one Y atom on free-standing pristine monolayer 1T-HfSe2 was studied in HSE06+rVV10 on r2SCAN+rVV10 geometries (remark: the same calculation in r2SCAN+rVV10 missed its lab check; may not be converged), where its binding energy (at its deepest site, against the free atom, positive if bound) equals 4.14 eV and its energy relative to the free atom (at the transition state for passing through) equals -1.40 eV.

Within r2SCAN+rVV10, a lone Cs atom on a free-standing graphene membrane with a divacancy, 4 of its perimeter carbon atoms being replaced by N (remark: this method missed its lab check) is found to have a binding energy (at its deepest site, against the free atom, positive if bound) of 3.41 eV, an energy relative to the free atom (at the transition state for passing through) of 4.91 eV, an energy relative to bulk Cs (at its deepest site) of -2.63 eV, an energy relative to bulk Cs (at the transition state for passing through) of 5.69 eV, an energy relative to an adatom on the pristine sheet (at its deepest site) of -1.67 eV and an energy relative to an adatom on the pristine sheet (at the transition state for passing through) of 6.66 eV.

Within r2SCAN+rVV10, Ru single atom on pristine 1H-phase WS2 monolayer, free-standing (remark: this method missed its lab check) is found to have a binding energy (at its deepest site, against the free atom, positive if bound) of 2.53 eV, an energy relative to the free atom (at the transition state for passing through) of 1.57 eV, an energy relative to bulk Ru (at its deepest site) of 4.14 eV and an energy relative to bulk Ru (at the transition state for passing through) of 8.24 eV.

W single atom on pristine 1H-phase WSe2 monolayer, free-standing was studied in HSE06+rVV10 on r2SCAN+rVV10 geometries (remark: the same calculation in r2SCAN+rVV10 missed its lab check; a lower state that displaces an atom of the sheet isn't counted), where its binding energy (at its deepest site, against the free atom, positive if bound) equals 3.17 eV.

one Li atom on free-standing monolayer 1H-MoS2 with one Mo vacancy was studied in rev-vdW-DF2 on r2SCAN+rVV10 geometries (remark: the same calculation in r2SCAN+rVV10 missed its lab check), where its binding energy (at its deepest site, against the free atom, positive if bound) equals 4.21 eV, its energy relative to the free atom (at the transition state for passing through) equals -3.55 eV, its energy relative to an adatom on the pristine sheet (at its deepest site) equals -2.49 eV and its energy relative to an adatom on the pristine sheet (at the transition state for passing through) equals -1.83 eV.

Within RPBE on r2SCAN+rVV10 geometries, one Bi atom on substrate-free monolayer 1H-MoS2 with a Mo-centred vacancy including three of its first-shell S atoms (cut from the top face) (remark: the same calculation in r2SCAN+rVV10 missed its lab check) is found to have a binding energy (at its deepest site, against the free atom, positive if bound) of 1.62 eV, an energy relative to the free atom (at the transition state for passing through) of -0.13 eV, an energy relative to an adatom on the pristine sheet (at its deepest site) of -1.67 eV and an energy relative to an adatom on the pristine sheet (at the transition state for passing through) of -0.18 eV.

Within rev-vdW-DF2 on r2SCAN+rVV10 geometries, one In atom on free-standing monolayer 1H-MoS2 with one S vacancy in the upper face (remark: the same calculation in r2SCAN+rVV10 missed its lab check) is found to have a binding energy (at its deepest site, against the free atom, positive if bound) of 2.45 eV, an energy relative to the free atom (at the transition state for passing through) of 4.29 eV, an energy relative to an adatom on the pristine sheet (at its deepest site) of -1.18 eV and an energy relative to an adatom on the pristine sheet (at the transition state for passing through) of 5.57 eV.

one Pd atom on free-standing pristine graphene, at 6% biaxial tension was studied in HSE06+rVV10 on r2SCAN+rVV10 geometries (remark: the same calculation in r2SCAN+rVV10 missed its lab check), where its binding energy (at its deepest site, against the free atom, positive if bound) equals 1.59 eV and its energy relative to the free atom (at the transition state for passing through) equals 4.11 eV.

Within RPBE on r2SCAN+rVV10 geometries, isolated Cu atom on a suspended pristine 1T-HfSe2 monolayer (remark: the same calculation in r2SCAN+rVV10 missed its lab check) is found to have a binding energy (at its deepest site, against the free atom, positive if bound) of 1.99 eV.

one S atom on free-standing monolayer h-BN with a divacancy was studied in r2SCAN+rVV10 (remark: barely checked against measurements), where its binding energy (at its deepest site, against the free atom, positive if bound) equals 6.74 eV and its energy relative to an adatom on the pristine sheet (at its deepest site) equals -5.99 eV.

isolated Mn atom on a suspended pristine 1T-HfS2 monolayer was studied in r2SCAN+rVV10 (remark: this method missed its lab check; may not be converged), where its binding energy (at its deepest site, against the free atom, positive if bound) equals 2.32 eV, its energy relative to the free atom (at the transition state for passing through) equals 0.71 eV, its energy relative to bulk Mn (at its deepest site) equals 1.13 eV and its energy relative to bulk Mn (at the transition state for passing through) equals 4.17 eV.

Within RPBE on r2SCAN+rVV10 geometries, lone zinc atom on a free-standing one-layer 1H-WS2 membrane with one missing S atom in the top face (remark: the same calculation in r2SCAN+rVV10 missed its lab check) is found to have a binding energy (at its deepest site, against the free atom, positive if bound) of -0.51 eV, an energy relative to the free atom (at the transition state for passing through) of 6.10 eV, an energy relative to an adatom on the pristine sheet (at its deepest site) of 0.38 eV and an energy relative to an adatom on the pristine sheet (at the transition state for passing through) of 5.97 eV.